When the reaction TiCpCl3* → TiCpCl2* + Cl* on Si-terminated C54-TiSi2(111) precovered with 7.3 CH3 per nm² (1.36 nm² cell) is calculated with rev-vdW-DF2 (remark: the barrier may be too high, as the path starts above the reactants' lowest state; the surface itself rearranges; counts from the reactant's rearranged layer; the top may be too high, as its layer is in a higher form than the reactant's; may include a further rebuilding of the surface), the breaking Ti-Cl bond distance at the TS is 3.35 Å, the transition-state imaginary-mode wavenumber with immobile slab atoms, sign dropped is 50 cm⁻¹, the q_Bader(ads) at the TS is -0.70 e and the E_ZPE(TS) − E_ZPE(IS) is -0.02 eV.
We ran rev-vdW-DF2 on the reaction Ti(N(CH3)2)Cl* → Ti(N(CH3)2)* + Cl* on Si/Ti-terminated Ti5Si3(0001) and found that its breaking Ti-Cl bond distance at the TS is 2.90 Å, its transition-state imaginary-mode wavenumber with immobile slab atoms, sign dropped is 90 cm⁻¹, its q_Bader(ads) at the TS is -0.12 e and its E_ZPE(TS) − E_ZPE(IS) is -0.01 eV.
We ran rev-vdW-DF2 on the reaction TiCp(NH)Cl3* + H* → TiCp(NH)Cl2* + HCl* on N/Ti-terminated TiN(100) (remark: a reactant or product has no intact minimum) and found that its breaking Ti-Cl bond distance at the TS is 3.33 Å, its Cl-H bond length in the transition state (forming bond) is 1.42 Å, its transition-state imaginary-mode wavenumber with immobile slab atoms, sign dropped is 130 cm⁻¹, its q_Bader(ads) at the TS is -0.90 e and its E_ZPE(TS) − E_ZPE(IS) is 0.00 eV.